non-crystalline SiO₂ with an areal fluorine density of 4.1 atoms nm⁻², reaction BuSH → SBu* + H* (by S-H scission, opening one of the surface's Si-O bonds; BuSH = butanethiol), 1.45 nm² cell
functional: r2SCAN+rVV10
remark: one patch of a glass that a learned potential made; the slab has a lower form
H–O bond length of the newly formed bond in the product: 0.96 Å
S–Si bond length of the newly formed bond in the product: 2.09 Å

amorphous HfO2 with 6.7 OH per nm², reaction CF3COOH → O2CCF3* + H*, 1.19 nm² cell
functional: r2SCAN+rVV10
remark: one patch of a glass that a learned potential made; other bonds change too
H–O bond length of the newly formed bond in the product: 0.97 Å
O–Hf bond length of the newly formed bond in the product: 2.30 Å

amorphous WO3 with 4.1 OH per nm² (a model of tungsten's native oxide), reaction C3H9Si* + H2 → C3H10Si + H* at a full inhibitor layer of (dimethylamino)trimethylsilane (bound by SiMe3(NMe2) + H* → SiC3H9* + C2H7N; 2.7 per nm²), 1.46 nm² cell
functional: r2SCAN+rVV10
remark: one patch of a glass that a learned potential made
H–O bond length of the newly formed bond in the product: 0.97 Å

a-Al₂O₃ with an OH site density of 7.2 sites/nm², reaction PH3 → PH2* + H* (with the H going to the surface's O), 1.11 nm² cell
functional: r2SCAN+rVV10
remark: one patch of a glass that a learned potential made; other bonds change too; the slab has a lower form
H–O bond length of the newly formed bond in the product: 0.98 Å
P–Al bond length of the newly formed bond in the product: 2.38 Å

amorphous InGaZnO₄ with no terminating surface groups, reaction H2O → OH* + H* (dissociative adsorption), 1.16 nm² cell
functional: r2SCAN+rVV10
remark: one patch of a glass that a learned potential made
new H-O bond length in the product: 0.98 Å
new O-Zn bond length in the product: 1.98 Å

amorphous Si₃N₄ slab terminated by F (4.3 per nm²) and NH (4.3 per nm²), reaction N-H* + RuO4 → N-RuO3(OH)*, 1.16 nm² cell
functional: r2SCAN+rVV10
remark: a structure isn't fully relaxed; its edge-sharing tetrahedra may be unusually reactive; one patch of a glass that a learned potential made; the slab has a lower form
H–O bond length of the newly formed bond in the product: 0.97 Å
Ru–N bond length of the newly formed bond in the product: 1.99 Å

Mo(110) with a (2×1) overlayer of 0.5 ML O in threefold hollow sites, reaction H2 → H* + H* (with one H going to the surface's O), 1.12 nm² cell
functional: r2SCAN+rVV10
H–O bond length of the newly formed bond in the product: 0.96 Å

a-Ta₂O₅ with an OH site density of 4.7 sites/nm², reaction O-H* + MoOCl4 → O-MoCl4(OH)*, 1.27 nm² cell
functional: r2SCAN+rVV10
remark: one patch of a glass that a learned potential made; the slab has a lower form
H–O bond length of the newly formed bond in the product: 1.01 Å
Mo–O bond length of the newly formed bond in the product: 1.75 Å

TiN(111), with a full layer of O in the places of the next N, and H on one O in three, carrying the product of O-H* + MoO2Cl2 → O-MoO2Cl* + HCl, reaction MoO2Cl* + H2 → MoHOCl(OH)*, 0.93 nm² cell
functional: r2SCAN+rVV10
remark: the reference surface relaxed to a lower form; the surface rearranged as it relaxed
H–O bond length of the newly formed bond in the product: 0.96 Å
Mo–H bond length of the newly formed bond in the product: 1.69 Å

disordered RuO2 layer on Ru(0001), with 3.8 OH per nm² (a model of ruthenium's native oxide), reaction SiMe3(NMe2) → C5H14NSi* + H* (by C-H scission; SiMe3(NMe2) = (dimethylamino)trimethylsilane), 1.57 nm² cell
functional: r2SCAN+rVV10
remark: one patch of a glass that a learned potential made
H–O bond length of the newly formed bond in the product: 1.00 Å
C–O bond length of the newly formed bond in the product: 1.49 Å

model native oxide of Cu: Cu₂O(100), bridging OH coverage 5.6 per nm², reaction AcOH → OAc* + H* (by O-H scission; AcOH = acetic acid), 1.43 nm² cell
functional: r2SCAN+rVV10
H–O bond length of the newly formed bond in the product: 1.10 Å
O–Cu bond length of the newly formed bond in the product: 1.88 Å

AlN(0001) with 3/4 ML NH₂ and 1/4 ML NH₃ on the top-layer Al atoms, reaction N-H* + RuO4 → N-RuO3(OH)*, 1.00 nm² cell
functional: r2SCAN+rVV10
remark: the polar slab has an unscreened field
H–O bond length of the newly formed bond in the product: 1.02 Å
Ru–N bond length of the newly formed bond in the product: 2.05 Å